DFT results

Within DFT (PBEsol), PbHg3SeTe3 (Pmm2) is found to have a formation energy of -0.14 eV/atom.
Within DFT-LDA, IrN2 (Pnnm) (remark: doubtful: it includes the strain energy of another functional's geometry) is found to have a formation energy of -0.29 eV/atom.
Within OFR2, FePt2Ga (I4/mmm) (remark: doubtful: it includes the strain energy of another functional's geometry) is found to have a formation energy of -0.40 eV/atom.
InAlAs2 (P3m1) was studied in rSCAN, where its formation energy equals -0.49 eV/atom.
Si5GeSn4 (R3m) was studied in PET-MAD-S 1.6 (machine-learned potential), where its formation energy equals 0.12 eV/atom.
Ca6Fe2O (Fm-3m) was studied in r2SCAN meta-GGA (remark: doubtful: the run may have ended in a false, metastable or unconverged electronic or spin state), where its formation energy equals -0.27 eV/atom.
Within optPBE-vdW, CsSnSb (P63mc) is found to have a formation energy of -0.41 eV/atom.
Cs2KAgF6 (Fm-3m) was studied in r2SCAN meta-GGA, where its formation energy equals -2.32 eV/atom.
NaSb3O4Br2 (Amm2) was studied in HSE06 hybrid DFT, where its formation energy equals -1.28 eV/atom.
Nb5RuGe2 (P-4m2) was studied in MACE-MPA-0 (machine-learned potential), where its formation energy equals -0.32 eV/atom.
Y3Ag2Al7 (R-3m) was studied in HSE06 hybrid DFT (remark: doubtful: it includes the strain energy of another functional's geometry), where its formation energy equals -0.52 eV/atom.
Within PET-OMat-S (machine-learned potential), CaIrFeGe2 (I-4m2) is found to have a formation energy of -0.48 eV/atom.